Simulation summary

Within r²SCAN, aluminum tantalum niobium oxide (Al₂TaNbO₈) (Cm, No. 8) (remark: doubtful: the cell and its end members may not have kept one structure) is found to have an E_mix (ref. AlTaO₄ and AlNbO₄, both Cmc21) of 1.385 meV per atom.